Task: estimate the r2SCAN+rVV10 with HSE06 band edges result for Fm-3m PbTe(100) on P213 RuSi(110), fit 3.
Answer: valence offset (film less substrate) -0.728 eV and conduction offset (film less substrate) -1.04 eV

Task: estimate the r2SCAN+rVV10 with HSE06 band edges result for a KBr (100) [Fm-3m]/MnF<sub>2</sub> (110) [P4<sub>2</sub>/mnm] junction.
Answer: valence offset (film less substrate) 0.0897 eV and conduction offset (film less substrate) 0.788 eV

Q: What does r2SCAN+rVV10 with HSE06 band edges give for a LiF (100) [Fm-3m]/BaZrN<sub>2</sub> (001) [P4/nmm] junction, coincidence cell 2?
A: The valence offset (film less substrate) is -5.60 eV and the conduction offset (film less substrate) is 4.26 eV.

Task: estimate the r2SCAN+rVV10 with HSE06 band edges result for a Ga<sub>2</sub>O<sub>3</sub> (100) [C2/m]/ZrSiO<sub>4</sub> (110) [I4<sub>1</sub>/amd] junction.
Answer: valence offset (film less substrate) 1.11 eV and conduction offset (film less substrate) -1.21 eV